First-principles data

Cs2Rb2Br3I (Cmmm)
functional: HSE06
calculated band gap: 4.97 eV